DFT results

Within DD-PBE0 on HSE06 geometries, B on Si's site next to N on O's site in Si2N2O (Cmc21) (charge -1, spin 1/2, about C1 symmetry, nucleus: Si with 4 N at 1.69 to 1.75 Å, 1.69 Å from the atom with the most spin) is found to have an integrated spin magnetization in the atom's Voronoi volume of 0.014 electrons.

Within LAK on r2SCAN geometries, an O atom (bonded to 3 In and 1 Zn; 3.12 Å from the defect) at an O vacancy (charge 0; the missing O was bonded to 4 In; nearest metals In at 1.9 Å, In at 2.3 Å, In at 2.5 Å, In at 2.7 Å and Zn at 3.1 Å) in indium zinc oxide (amorphous, 5 In per 1 Zn) (remark: such values missed their lab check; a learned potential made the glass; it may ionize in a larger cell) is found to have a ¹⁷O quadrupole coupling constant (C_Q) of 3.55 MHz.